Simulation summary

Calculations on the etch step (*O)Si(OH)3 + HF(g) → *OH + SiF(OH)3(g) (HF breaking the last Si-O back bond; once the site has reacted with 2 H2O) on α-cristobalite SiO2(101) with 4.9 single silanols per nm² (1.63 nm² cell) with r2SCAN+rVV10 yield a HOMO level of the slab before the etch step (E_vac = 0) of -8.26 eV, a slab LUMO energy vs. vacuum before the reaction step of -1.62 eV and a change in surface-normal dipole per cell at the TS vs. the pre-reaction surface (outward positive) of -0.09 e Å.